DFT results

1. CaY2As2 (space group P4/mbm), (101) face, 10.5 Å film: HISS ionization potential (IP) 3.24 eV
2. Y2PdGe (space group Amm2), (110) face, 11.5 Å film: r²SCAN+SOC (remark: doubtful: it includes the strain energy of another functional's geometry) surface energy per unit area 1.11 J m⁻²
3. RbFeS2O8 (space group P-3), F(O) (4-fold site), 1 in 24: OFR2 (remark: not the ground state) total spin magnetic moment of the cell 14 μ_B, highest spin magnetic moment among all atomic sites 3.936 μ_B
4. Y2PtTe (space group R-3m), (11-20) face, 4.1 Å film: r2SCAN ionization potential (IP) 3.47 eV
5. HfTi4C2N3 (space group I4mm), Zr(Hf), 1 in 5: optPBE-vdW density of states N(E) averaged over approximately EF ± 0.4 eV 0.335 states/eV per atom
6. CaSc2Zn9 (space group C2/m), Au substituting for Zn (site 2 of 3), 1 in 27: HSE06 ΔE_sub -0.62 eV
7. In8P6AsSb (space group Amm2), neutral In vacancy (next to 1 As, 2 P and 1 Sb), 32-atom cell, from the pure elements: MACE-MPA-0 (machine-learned potential) formation enthalpy 1.97 eV
8. In2Ga2Al3P7 (space group R3m), neutral V(P) (site 5 of 7), 42-atom cell: optB88-vdW calculated largest spacing between adjacent energy levels near the Fermi level 0.472 eV, calculated electronic gap between occupied and empty levels 0.000 eV
9. VSb3Se8 (space group R-3m), two-dimensional structure, 2 layers: HSE06+D3(BJ) total magnetic moment per atom 0.17 μB per atom
10. InAl6P7 (space group I-4m2), neutral In(i), 28-atom cell, from the pure elements: r²SCAN+D3(BJ) formation enthalpy 4.27 eV
11. Mn2Fe7Co (space group P1): PBEsol mean Co–neighbor distance (8 nearest neighbors) 2.415 angstrom
12. IrCo3Ni (space group Cm): PET-OMat-S (machine-learned potential) bulk modulus 213 GPa
13. L12 Ni3Fe (space group Pm-3m), Bi(Ni), 1 in 24: OFR2 (remark: doubtful) total spin magnetic moment of the cell 37.58 μ_B
14. Ga3NP2 (space group I-4m2), (100) face, 7.3 Å film: PBEsol+D3 electron affinity χ 4.44 eV
15. WAl5 (space group P6322), Au(Al) (site 1 of 3), 1 in 30: HSE06 density of states N(E) averaged over approximately EF ± 0.4 eV 0.201 states/eV per atom
16. YCu3O4 (space group Pm-3n), neutral V(Y), 32-atom cell, from the pure elements: HSE06 (remark: doubtful: it includes the strain energy of another functional's geometry) formation enthalpy 8.60 eV
17. Sc6InGa (space group P4/mmm), neutral V(Sc) (next to 4 In and 8 Sc), 32-atom cell, from the pure elements: rMS-RPBEl (remark: doubtful: it includes the strain energy of another functional's geometry) formation enthalpy 1.30 eV
18. MgZr2Rh (space group P4mm), (110) face, 6.8 Å film: PBEsol density of states N(E) averaged over approximately EF ± 0.2 eV 0.906 states/eV per atom
19. PtNi3 (space group R-3m), (10-10) face, 6.8 Å film: r2SCAN surface energy per unit area 2.07 J m⁻²
20. L21 MnFe2Si, Co(Mn), 1 in 8: PBEsol+DMFT largest paramagnetic-state d-shell local moment at long times 2.636 μ_B, maximum equal-time d-shell moment 2.990 μ_B
21. Ga3Al2BAs6 (space group P1), Ge substituting for Al (site 1 of 2), 1 in 4: HSE06 ΔE_sub 2.00 eV
22. YInSe3 (space group R3c), (11-20) face, 10.6 Å film: PBEsol average nearest-neighbor distance ⟨dNN⟩ 2.662 angstrom, distance between the top and bottom atomic planes of the slab 10.51 angstrom, shortest interatomic contact 2.511 angstrom
23. Na2Lu2S3O (space group C2): PBEsol (remark: doubtful: the cell's symmetry or starting geometry may have kept it from a lower structure) average volume per atom 18.9 Å³/atom
24. silicon arsenide, two-dimensional structure: r²SCAN+D4 ionization potential (IP) 5.70 eV